Formula & Symmetry & System & Functional & Remark & Result \\
\hline
Cu4 Y1 & I4/mmm, #139 & (001) face, 6.7 Å thin film & BEEF-vdW & doubtful: it includes the strain energy of another functional's geometry & specific surface energy 1.16 J/m² \\
Cu7Zn & Fm-3m & neutral Zn vacancy, 32-atom cell & r²SCAN+D3(BJ)-ATM & - & N(E) within ~0.4 eV of EF 0.294 states/eV per atom \\
Cs2Tl2Te2S & P-1 & - & r2SCAN meta-GGA & - & volume 42.5 Å³/atom \\
Hf1 Nb1 Pt14 & Cmmm, #65 & - & r2SCAN meta-GGA & - & avg. distance from Nb to its 12 NNs 2.778 Å \\
A15 V3Co & - & ruthenium substitutional on vanadium, substituted fraction x = 1/24 & SevenNet-l3i5 (machine-learned potential) & - & substitutional energy -0.24 eV \\
Hf2 S10 Ti2 Zr1 & C2/m, #12 & nanosheet, layer count 1 & SevenNet-0+D3(BJ) (machine-learned potential) & - & heat of formation -1.44 eV per atom \\
chalcopyrite ZnGeAs2 & - & - & DFT-LDA & - & arithmetic mean of the Voigt and Reuss shear moduli 38.90 GPa; Hill-averaged Young's modulus 98.37 GPa; c11 105.1 GPa; c12 53.01 GPa; c13 51.78 GPa; c33 103.0 GPa \\
CaCuAs & P-62m & (10-10) surface, 17.5 Å film & HSE06 hybrid DFT & - & calculated VBM–CBM gap 0.31 eV \\
GaAlSeS & P3m1 & neutral S-on-Se antisite, 36-atom cell, from the pure elements & HSE06+D3(BJ) & doubtful: it includes the strain energy of another functional's geometry & E_form -0.36 eV \\
As3 Ga7 P4 & Cm, #8 & neutral antisite arsenic on the phosphorus sublattice (site 2 of 4), supercell size: 42 atoms, reference: pure elements & r²SCAN+D3(BJ) & doubtful: it includes the strain energy of another functional's geometry & E_form 0.11 eV \\
Fe1 La1 O6 Ti2 & R3, #146 & neutral antisite iron on the lanthanum sublattice, 40-atom simulation cell & HSE06 hybrid DFT & doubtful & net spin magnetization integrated over the cell 17 μB; maximum local spin moment 3.729 μB \\
B2 La5 N4 O2 & P-1, #2 & - & DFT (PBEsol) & - & N(E) within ~0.4 eV of EF 0.247 states/eV per atom \\
As1 Cu1 In2 Se2 & I-4m2, #119 & (100) face, 4.2 Å thin film & DFT (PBEsol) & - & E_vac − E_CBM 4.29 eV \\
Au1 Mg1 Sr2 & - & thin film exposing the (110) face, ~8 Å thick, indexed on the ordered crystal's axes & DFT-LDA & doubtful & N(E) within ~0.2 eV of EF 0.907 states/eV per atom \\
Cr5 Mo4 & I4/mmm, #139 & (110) face, 18.9 Å thin film & DFT-LDA & - & work function Φ 4.54 eV \\
Ba1 La1 N1 O1 & Pmc21, #26 & neutral missing oxygen atom, 32-atom simulation cell & HSE06 hybrid DFT & - & calculated largest gap near EF 1.089 eV; calculated ε(lowest unoccupied) − ε(highest occupied) 1.089 eV \\
Pb2CdSSe2 & Imm2 & neutral Cd interstitial, 30-atom cell, from the pure elements & DFT (PBEsol) & - & E_form 1.95 eV \\
TiTaMn & - & (110) film, about 11 Å thick, with Hf for the outermost Mn & HSE06 hybrid DFT & - & N(E) within ~0.2 eV of EF 0.681 states/eV per atom \\
LaY4 & R-3m & - & MACE-MPA-0 (machine-learned potential) & without LO-TO splitting & highest-frequency Γ mode without LO–TO splitting 118 1/cm \\
Ba2 In6 Sn1 & P-3m1, #164 & (11-20) face, 13.5 Å thin film & SG4 & doubtful: it includes the strain energy of another functional's geometry & specific surface energy 0.61 J/m² \\
Sn4Ge4SeS7 & P1 & - & r²SCAN+rVV10 & - & mixing enthalpy with respect to P21/c SnGeS2 and P21/c SnGeSe2 1.973 meV atom⁻¹ \\
Co2 Pd3 & R-3m, #166 & neutral missing palladium atom (next to 3 Co and 9 Pd), 35-atom simulation cell & DFT (PBEsol) & - & N(E) within ~0.4 eV of EF 1.229 states/eV per atom; near-EF spin polarization -39.98 %; net spin magnetization integrated over the cell 30.54 μB; maximum local spin moment 1.899 μB \\
Sc2 Te3 & R-3, #148 & - & HSEsol & - & calculated direct gap Eg,dir 1.069 eV \\
Al2 As3 Ga4 P3 & Pm, #6 & - & PBE0@PBE & - & calculated largest gap near EF 2.576 eV; calculated ε(lowest unoccupied) − ε(highest occupied) 2.576 eV \\
LaPt2ZnSi & P4/nmm & - & vdW-DF2 & doubtful: it includes the strain energy of another functional's geometry & heat of formation -0.86 eV per atom \\
BaCuCrTe3 & P21/m & neutral Te vacancy (next to 1 Cr and 3 Cu), 24-atom cell & r2SCAN meta-GGA & - & net spin magnetization integrated over the cell 12 μB; maximum local spin moment 3.460 μB \\
NaPdTl2F6 & I4/mmm & - & DFT (PBEsol) & - & volume 15.6 Å³/atom \\
CsTlCu2Cl4 & I222 & - & PET-OMAD-S+D3(BJ) (machine-learned potential) & doubtful: it relaxed to a cell whose proportions differ from the given one's by over 8% & lowest optical-branch frequency at the BZ center (negative for an imaginary mode) 18.87 1/cm \\
CsC8 & P6/mmm & (10-10) surface, 17.2 Å film & rSCAN & - & work function Φ 2.93 eV \\
2H-VSe2 & - & neutral hydrogen interstitial, in the vanadium-rich limit, using a cell of 24 atoms & r2SCAN meta-GGA & doubtful: it includes the strain energy of another functional's geometry & E_form 0.13 eV \\
C1 N4 Sc5 & I4/m, #87 & (100) face, 10.7 Å thin film & HISS & - & calculated VBM–CBM gap 0.00 eV \\
C2 Cl1 F1 La2 N4 & Pm, #6 & - & PET-MAD-S 1.6 (machine-learned potential) & - & bulk modulus 75 GPa \\